First-principles data

Hf2TiO6 (P-3m1, no. 164) by r²SCAN → electron effective mass 2.24 m_0
Cd3Ag5 (Pm) by GGA-PBEsol → volume 17.8 A^3/atom